Computed values

Within r2SCAN, interstitial O in amorphous In-Ga-Zn-O with an In:Ga:Zn atomic ratio of 3:1:2 (site whose q = 0 relaxed structure is a peroxide, cation distances 1.93 Å (Zn) and 2.44 Å (In) for one O, 2.27, 2.31 and 2.32 Å (all In) for the other) (remark: a learned potential made the glass; not checked against measurements, and a related check on crystals missed; a single hole may be bound too weakly; one site in one model; includes a lasting rearrangement of the glass; a lower form of another sort isn't counted) is found to have a transition level below conduction band (0/-1) of 0.52 eV and a transition level above valence band (0/-1) of 0.68 eV.